Compound	Functional	Remark	Stretched C-H bond length in the TS geometry (bond breaking) [Å]	abs(ν_imag) at the TS, rigid slab [1/cm]	Q_ads^TS (Bader, net) [e]	Zero-point energy correction to the forward activation energy [eV]
Ir(CH₂CHCH₂)(CO)₃(a) → Ir(CH₂CCH₂)(CO)₃(a) + H(a) on the Ir(111) facet	rev-vdW-DF2	the barrier may be far too high, as the path may not begin at the reactant's lowest pose; it probably has a faster way to split	1.44	508	-0.35	-0.17
reaction Ru(C2H5)Cp(CO)2* → Ru(cyclo[CCHCHCHCH])(C2H5)(CO)2* + H* on Ru(10-15)	rev-vdW-DF2	-	1.38	538	-1.15	-0.08
reaction Mo((CH3)3CN)* → Mo(CH3C(CH2)(CH3)N)* + H* on Mo(321)	rev-vdW-DF2	-	1.58	1063	-0.94	-0.17
cyclo[CCHCHCHCHCH]* → cyclo[CCCHCHCHCH]* + H* on Rh(111)	rev-vdW-DF2	-	1.47	640	-0.22	-0.12